Computed values

Compound  Case  Functional  Remark  E_vac − E_CBM [eV]
Ga₂SeTe  sheet  PBEsol  doubtful  4.44